wurtzite GaN with Zn on 33.3% of the cation sites and Ta on 16.7% of the cation sites, stress-free, one quasi-random Ga24Zn16Ta8N48 cell by PBEsol (remark: the same calculation in r2SCAN+rVV10 missed its lab check) -> in-plane optical dielectric constant (perpendicular to c) 6.98, ε∞ (E ∥ c) 7.38
wurtzite-type Al$_{0.67}$Sc$_{0.33}$N containing Ti at 6.25% of cation sites and charge-balancing cation vacancies at 2.08% of cation sites, fully relaxed, single Al$_{28}$Sc$_{16}$Ti$_{3}$N$_{48}$ SQS by LDA (remark: the same calculation in r2SCAN+rVV10 missed its lab check) -> in-plane optical dielectric constant (perpendicular to c) 5.77, ε∞ (E ∥ c) 6.21
Zn and Ta co-doped wurtzite GaN (8.33% and 4.17% of cation sites, respectively), fully relaxed, single Ga$_{42}$Zn$_{4}$Ta$_{2}$N$_{48}$ SQS by r2SCAN (remark: the same calculation in r2SCAN+rVV10 missed its lab check) -> in-plane optical dielectric constant (perpendicular to c) 5.58, ε∞ (E ∥ c) 5.76
wurtzite GaN with Ca on 16.7% of the cation sites and Hf on 16.7% of the cation sites, (0001) film at 0% biaxial strain, one quasi-random Ga32Ca8Hf8N48 cell by PBEsol (remark: the same calculation in r2SCAN+rVV10 missed its lab check) -> in-plane optical dielectric constant (perpendicular to c) 6.33, ε∞ (E ∥ c) 6.49
wurtzite GaN doped with 25% Sc on the cation sites, (0001) film, +3% biaxial strain, one Ga$_{36}$Sc$_{12}$N$_{48}$ SQS by LDA (remark: the same calculation in r2SCAN+rVV10 missed its lab check) -> in-plane optical dielectric constant (perpendicular to c) 6.25, ε∞ (E ∥ c) 6.37
wurtzite Al0.67Sc0.33N with Zn on 4.17% of the cation sites and Hf on 4.17% of the cation sites, stress-free, one quasi-random Al28Sc16Hf2Zn2N48 cell by r2SCAN (remark: the same calculation in r2SCAN+rVV10 missed its lab check) -> in-plane optical dielectric constant (perpendicular to c) 5.14, ε∞ (E ∥ c) 5.42
wurtzite ZnO with Be on 33.3% of the cation sites, stress-free, one quasi-random Zn32Be16O48 cell by r2SCAN (remark: the same calculation in r2SCAN+rVV10 missed its lab check) -> in-plane optical dielectric constant (perpendicular to c) 3.73, ε∞ (E ∥ c) 3.80
wurtzite AlN doped with 8.33% La on the cation sites, fully relaxed, single Al$_{44}$La$_{4}$N$_{48}$ SQS by HSE06 (remark: the same calculation in r2SCAN+rVV10 missed its lab check) -> in-plane optical dielectric constant (perpendicular to c) 4.53, ε∞ (E ∥ c) 4.67